PET-OMat-S (machine-learned potential) predicts that Cd2SnPbPAs3 (space group P1) (+1% biaxial strain in the (001) plane) has a volume of 29.7 Å³/atom.
HSE06 predicts that In4AlNSb4 (space group #160) has a volume of 30.0 Å³/atom.
PET-OMat-S (machine-learned potential) predicts that Fe13Ge3 (space group #221) (+1.5% uniaxial strain along [111]) has a volume of 11.8 Å³/atom.
r²SCAN gives VWZn (space group #156) (-2% biaxial strain in the (11-20) plane) a volume of 14.0 Å³/atom.